At the r²SCAN level, YAuOS (space group Cmme) (+2% biaxial strain in the (001) plane) (remark: doubtful) shows a directional harmonic mean hole mass ⟨1/m$_h$*⟩⁻¹ of 0.392 m_0.

According to CHGNet 0.3.0 (machine-learned potential), NpPd$_2$Si$_2$ (space group I4/mmm, #139) ((110)-plane biaxial strain: +2.4%) (remark: not the ground state) has a mean atomic volume of 17.3 Å^3/atom.